DFT results

CsSrAsSe4 (P21), (011) surface
functional: r2SCAN+rVV10
surface energy γ: 0.26 J/m2

CuNbW2Te6 (Cmc21)
functional: DFT (r2SCAN)
formation energy from the elements: -0.18 eV atom⁻¹

ScGe (Pnma), spin-orbit: if heavy
functional: DFT (r2SCAN)
electrical resistivity of a square nanowire 8 nm wide at 300 K (r2SCAN, with any SOC correction): 15.4 μΩ cm

KV3Mo2O14 (Cm)
functional: DFT (r2SCAN)
total magnetic moment per atom: 0.00 μ_B/atom

Bi2In4S9 (P21/m)
functional: strained cells' levels (r2SCAN, without spin-orbit coupling)
deformation potential Ξ of the conduction band: 2.2 eV

Ga2AlP3 (P63mc), carriers: holes
functional: PBEsol, with the gap widened to HSE06's
high-frequency dielectric constant with the band gap corrected to the HSE06 value: 9.0
static permittivity εs (HSE06-corrected band gap): 11.2

Co3Ir (P63/mmc), (20-21) face
functional: DFT (r2SCAN)
vacuum work function: 4.90 eV

SnGeO3 (R-3)
functional: hybrid DFT (HSE06)
formation energy from the elements: -1.55 eV atom⁻¹

langbeinite-type Cs2Ni2Mo3O12, temperature: 300
functional: Boltzmann equation in r2SCAN+U
remark: without scattering by spins
average lattice thermal conductivity at 300 K from the Boltzmann transport equation with r2SCAN+U: 0.93 W/(m·K)
lowest directional κL at 300 K (r2SCAN+U, phonon BTE): 0.93 W/(m·K)
κL,max/κL,min at 300 K from the r²SCAN+U phonon BTE: 1.00

Ba3Al6Si2O16 (P1), (01-1) face
functional: DFT (r2SCAN)
surface energy γ: 1.23 J/m2

Hf3TaBe4Ge4 (P-3m1)
functional: DFT (r2SCAN)
bulk modulus K: 152 GPa

MgAl2SiP4 (I-42m), temperature: 800
functional: r2SCAN+rVV10
lattice thermal conductivity κL in the c direction at 800 K from the phonon BTE with the r2SCAN functional: 13.12 W/(m·K)